| crystal | space group | system | method | remark | result |
|---|---|---|---|---|---|
| MoOCl4 adsorbed on a bare RuO2(110) slab | - | molecular adsorption, coverage 0.85 nm⁻² | r2SCAN+rVV10 | this method missed its lab check; the slab's magnetism is unchecked; the slab's magnetism is probably much exaggerated; at best metastable, as a reacted form is lower in r2SCAN+rVV10 | ΔE_ads (negative means binding) -2.51 eV |
| complex formation equilibrium CH4N2S + [Ni(H2O)6]²⁺ ⇌ [Ni(CH4N2S)(H2O)5]²⁺ + H2O in aqueous medium | - | ligand, in any protonation state: thiourea | ωB97M-V/SMD//B3LYP-D4 with 12 explicit outer waters | this method missed its lab check; the method's mean absolute error on like measurements is 1.8 log units; a structure keeps a stray imaginary mode | log₁₀ K_bind (25 °C) 1.5; standard free energy of reaction (ΔG°_r, 25 °C) -8.8 kJ mol⁻¹ |
| bare Mo(110) | - | Ta atom (in C8H24N4Ta; bonded to 4 N, and to Mo of the surface) of the adsorbed product of the step Ta(NMe2)5 → Ta(NMe2)4* + NMe2*, coverage 0.89 per nm² | RPBE ΔSCF on r2SCAN+rVV10 geometries | not checked against measurements; the product may have lower forms; less sure for a transition metal in a compound | core-level Ta 4f7/2 binding-energy shift (relative to Ta bonded to 5 N in gaseous Ta(NMe2)5, after adding the adsorbate-free surface's work function) -0.84 eV |
| amorphous SiO2 with 4.1×10¹⁴ OH/cm² | - | reaction [C2H3O2]* + Mo(NtBu)2(NMe2)2 → NMe2* + [C2H3O2]Mo(NtBu)2(NMe2) (Mo(NtBu)2(NMe2)2 = bis(tert-butylimido)bis(dimethylamido)molybdenum) at a full inhibitor layer of acetic acid (bound by AcOH + OH* → C2H3O2* + H2O; 3.4 per nm²), less one molecule per cell,, 1.45 nm² periodic slab, gas held at 10 Pa | transition-state theory on optB88-vdW//r2SCAN+rVV10 | not checked against measurements; an unconfirmed saddle; one patch of a glass that a learned potential made; the separated products may be too high; the slab has a lower form; with estimated vibrations | log₁₀ of the net reaction rate per surface site (s⁻¹) at 150 °C, side reactions ignored -0.1; log₁₀ of the net reaction rate per surface site (s⁻¹) at 250 °C, side reactions ignored -0.8; log₁₀ of the net reaction rate per surface site (s⁻¹) at 350 °C, side reactions ignored -1.2 |
| C | Fd-3m | Ge on C's site next to a vacancy of C, in its lowest form at each charge | hybrid DFT (HSE06) | - | E_f(strained) − E_f(unstrained) for q = -1 at EF = E_VBM, hydrostatic ΔV/V0 = -1.5% 237 meV; E_f(strained) − E_f(unstrained) for q = -1 at EF = E_VBM, hydrostatic ΔV/V0 = +1.5% -237 meV; formation energy shift for q = -1 at EF = EV under -2% in-plane biaxial strain on (001), energetically preferred orientation 297 meV; formation energy shift for q = -1 at EF = EV under +2% in-plane biaxial strain on (001), energetically preferred orientation -896 meV; ΔE_form (-1% strain, uniaxial stress ∥ [110], q = -1, EF at VBM, most stable orientation) -75 meV; ΔE_form (+1% strain, uniaxial stress ∥ [110], q = -1, EF at VBM, most stable orientation) -389 meV |
| O vacancy near the interface of m-HfO2(001) on a-SiO2 | - | 5.9 Å into monoclinic HfO2 from interface 2, site bonded to 3 Hf | hybrid DFT (HSE06) | one site in one model; this method missed its lab check | defect level (+2/+1) measured from the valence band edge of monoclinic HfO2 3.78 eV; (+2/+1) CTL below the CBM of m-HfO2 1.90 eV; (+2/+1) charge transition level above the a-SiO2 VBM 4.38 eV; EC − Et (+2/+1, a-SiO2) 3.10 eV; defect level (+1/0) measured from the valence band edge of monoclinic HfO2 4.18 eV; (+1/0) CTL below the CBM of m-HfO2 1.50 eV |
| amorphous InGaZnO4 (cooled at 270 K/ps) | - | Ga atom (with a share of the trapped electrons; neighbours O at 1.86, 1.91 and 2.17 Å; nearest metal Ga at 2.53 Å; 2.53 Å from the defect) at interstitial H (charge -1; as a hydroxyl; nearest metals Zn at 2.4 Å, Zn at 2.5 Å, Ga at 2.5 Å, Zn at 2.9 Å and Zn at 3.1 Å) | LAK on r2SCAN geometries | such values missed their lab check; a learned potential made the glass; metals trap two of the electrons, and in HSE06 such forms are almost never as stable as charge +1 | NQCC C_Q for Ga-71 37.7 MHz; η (EFG) 0.84 |
| reaction tmeda* → CH3N(CH2)CH2CH2N(CH3)CH3* + H* on Co/Si-terminated CoSi(100) | - | tmeda: tetramethylethylenediamine | r2SCAN+rVV10//rev-vdW-DF2 | the same calculation in rev-vdW-DF2 missed its lab check; the slab's lower magnetic state isn't used | transition-state energy relative to the adsorbed reactant 0.77 eV; apparent activation barrier, referenced to the gas-phase reactant -1.52 eV |
| one Co atom adsorbed on two epitaxial Co monolayers constrained to the in-plane lattice of their Cu(111) substrate | - | - | DFT (PBEsol) | the added element's arrangement is assumed | distance to the closest Co atom at the energetically most favorable site 2.22 angstrom; elevation above the unadsorbed surface's outermost atom at the energetically lowest site 1.62 angstrom; Bader charge at the lowest-energy site 0.07 e; unsigned Hirshfeld spin moment of the adatom in its ground-state adsorption site 2.11 μB; energy of the hcp hollow relative to the fcc hollow -0.125 eV |
| amorphous In-Ga-Zn oxide (In:Ga:Zn = 2:1:1) | - | H atom (neighbours In at 1.78 Å (which has 4 O), In at 2.28 Å (5 O); nearest O at 2.47 and 2.51 Å) at interstitial H (charge -1; as H on metal; nearest metals In at 1.8 Å, In at 2.3 Å, Zn at 2.4 Å, Zn at 3.0 Å and Zn at 3.1 Å) | DFT (r2SCAN) | such values missed their lab check, which had only other elements; a learned potential made the glass; usually not the lowest form at this charge | NQCC C_Q for ²H 0.064 MHz; η (EFG) 0.05 |
| trigonal Cu2Al3 | P-3m1 | Cu excess of 0.2 at.% | r2SCAN + dilute-defect thermodynamics | this method missed its lab check on diffusion in compounds; a lower path may exist | Q_eff for basal-plane diffusion via Cu vacancies at 300 °C, E_f + Em 2.18 eV; effective activation energy for diffusion in the basal plane via the Al antisite-vacancy pair at 300 °C (formation + migration) 2.88 eV; effective activation energy for diffusion in the basal plane via the Cu antisite-vacancy pair at 300 °C (formation + migration) 1.40 eV; effective Ea of diffusion by the divacancy mechanism at 300 °C, basal plane, sum of formation and migration energies 1.53 eV |
| reaction GaCl(OH2)(g) + e⁻ → GaCl⁺(g) + H2O(g) + 2e⁻ | - | - | B2GP-PLYP-D3(BJ)//ωB97X-D3(BJ) | not checked against measurements | thermochemical threshold at 0 K 10.13 eV |
| α-Al2O3 | R-3c | C interstitial, charge +1, spin 1/2, about C1 symmetry, nucleus: Al with 6 O at 1.82 to 2.11 Å, 2.77 Å from the atom with the most spin | DD-PBE0 on HSE06 geometries | this charge is never the stable one | ²⁷Al nuclear quadrupole coupling constant (NQCC) 5.30 MHz; site spin magnetisation (Voronoi-cell integration) 0.007 electrons |
| gaseous Mo(OtBu)6 | - | - | PBE0-D3(BJ) | - | central-atom-to-ligand Mo-O distance 1.890 angstrom; partial charge on the central Mo from IAO population analysis 1.90 e; net Bader charge on the Mo center 2.99 e |
| amorphous Ga-Zn mixed oxide with a molar Ga-to-Zn ratio of 2:1 | - | Zn atom (neighbours O at 1.90, 1.90 and 1.94 Å; nearest metal Zn at 2.97 Å; 2.58 Å from the defect) at an O vacancy (charge +2; the missing O was bonded to 2 Ga and 1 Zn; nearest metals Zn at 2.6 Å, Ga at 2.9 Å, Ga at 3.0 Å, Ga at 3.1 Å and Ga at 3.2 Å) | r2SCAN ΔSCF | not checked against measurements; a learned potential made the glass; without the cell's charged background, about 0.2 eV higher per unit of positive charge | zinc 2p core-level binding energy minus its mean value in the film without defects 0.50 eV |
| interstitial H in amorphous In-Ga-Zn oxide (In:Ga:Zn = 1:1:4) | - | charge -1, as a hydroxyl whose O is bonded to Zn at 1.96 Å, Zn at 2.11 Å, Zn at 2.43 Å, with the next O 1.73 Å from H | DFT (r2SCAN) | a learned potential made the glass; this method's wavenumbers just missed their lab check | harmonic O–H stretch wavenumber 3197 cm-1; O–H bond length 0.991 angstrom; QTAIM charge of H 0.60 e |